Simulation summary

With DFT-r2SCAN, we obtain for a (11$\bar{2}$0)-oriented film of TaWC$_2$ (approximately 7 Å thick, with Nb on the outermost Ta sites) a workfunction of 4.18 eV.
Calculations on the (110) surface of Au8Ga2Sb [C2/m] (3.7 Å film) with DFT-r2SCAN yield a workfunction of 4.83 eV.
With DFT-PBEsol, we obtain for a MnNiGe(001) slab [Pnma] (film 10.5 angstroms in thickness) a workfunction of 4.44 eV.
Calculations on a MnCu$_2$Ga(110) slab [Fm$\bar{3}$m] (film 4.1 angstroms in thickness) with PBEsol+SOC yield a workfunction of 4.56 eV.
With DFT (LDA), we obtain for a Zr$_3$Zn$_2$O(001) slab [P4$_1$32] (film 7.2 angstroms in thickness) a workfunction of 3.73 eV.
Calculations on a (100)-oriented film of Sr$_2$RhCuO$_6$ (approximately 10 Å thick, with S on the outermost O sites) with DFT-r2SCAN (remark: doubtful) yield a workfunction of 5.92 eV.
Calculations on the (100) surface of LaCoGeN [P4/nmm] (9.6 Å film) with DFT-HSE06 yield a workfunction of 2.97 eV.
Calculations on a Ti$_3$MoRh(001) slab [Cmcm] (film 6.6 angstroms in thickness) with HSE12s yield a workfunction of 4.50 eV.
Calculations on the (110) surface of HfTiGe4 [C2/m] (8.9 Å film) with DFT-r2SCAN yield a workfunction of 4.35 eV.
With DFT-PBEsol, we obtain for a Zr$_2$VCN$_2$(010) slab [Imm2] (film 9.0 angstroms in thickness) a workfunction of 3.02 eV.
With DFT-r2SCAN, we obtain for the (100) surface of Fe3PtNi3 [I4mm] (6.4 Å film) (remark: doubtful: the cell's symmetry or starting geometry may have kept it from a lower structure) a workfunction of 4.31 eV.
Calculations on neutral V$_\text{F}$ (site 1 of 6) in a sheet of ZnBi$_2$F$_{12}$ (30-atom simulation cell) with DFT-PBEsol (remark: doubtful) yield a workfunction of 8.29 eV.
With DFT-PBEsol, we obtain for a PtPdSi$_4$(11$\bar{2}$0) slab [R$\bar{3}$m] (film 6.1 angstroms in thickness) a workfunction of 5.05 eV.
With DFT-PBEsol, we obtain for an Ag$_3$Cu$_2$Al$_3$(11$\bar{2}$0) slab [P3m1] (film 5.7 angstroms in thickness) a workfunction of 4.30 eV.
With DFT-HSE06, we obtain for a MgMnAu$_2$(110) slab [P4/mmm] (film 9.1 angstroms in thickness) a workfunction of 4.17 eV.
Calculations on a (11$\bar{2}$0)-oriented film of Hf$_2$ZnN (~10 Å thick, indexed on the ordered crystal's axes) with HSE03 (remark: doubtful: this k-mesh is coarse for a metal) yield a workfunction of 3.33 eV.
Calculations on an Y$_2$PtSi(001) slab [P2$_1$/m] (film 21.9 angstroms in thickness) with DFT-HSE06 yield a workfunction of 2.29 eV.
Calculations on a CrNbCN(11$\bar{2}$0) slab [R3m] (film 7.6 angstroms in thickness) with HSE12s (remark: doubtful) yield a workfunction of 3.64 eV.
Calculations on the (11-20) surface of NbAu2 [P6/mmm] (4.6 Å film) with DFT-PBEsol yield a workfunction of 5.12 eV.
Calculations on a Nb$_4$W$_5$(100) slab [I4/mmm] (film 14.4 angstroms in thickness) with DFT-HSE06 yield a workfunction of 3.86 eV.
Calculations on a MgZrZn$_2$(110) slab [Fm$\bar{3}$m] (film 16.1 angstroms in thickness) with GAM yield a workfunction of 4.13 eV.
With DFT-r2SCAN, we obtain for a (110) film of RhCo (about 9 Å thick ({100} on the underlying cubic axes)) (remark: doubtful) a workfunction of 4.76 eV.
With DFT-r2SCAN, we obtain for a Ni$_2$AgSi(110) slab [P4/mmm] (film 7.7 angstroms in thickness) a workfunction of 4.52 eV.
With r2SCAN+SOC, we obtain for a SrRh$_2$As$_2$(100) slab [I4/mmm] (film 6.0 angstroms in thickness) a workfunction of 4.10 eV.